Computed values

layered hexagonal MgMoN2, Hf substitutional on Mo, x_Hf = 5.56% by AM05 → calculated widest band gap in the vicinity of the Fermi level 0.458 eV, calculated HOMO-LUMO gap 0.000 eV
Mg2PdGa3 (P6_3/mmc, no. 194), (10-10) surface, 4.5 Å thick by r2SCAN+D3(BJ) (remark: doubtful: it includes the strain energy of another functional's geometry) → surface energy γ 1.07 J m⁻²
SrGeN2 (P2_1/c, no. 14), neutral Li interstitial defect, supercell size: 32 atoms by DD-r2SCANH → calculated HOMO-LUMO gap 1.964 eV, net μ_spin per cell 0.999 μ_B, largest on-site spin moment 0.210 μ_B
La2HfO5 (Cmcm), Y substituting for La, 1 in 8 by HISS → calculated widest band gap in the vicinity of the Fermi level 5.821 eV, calculated HOMO-LUMO gap 5.821 eV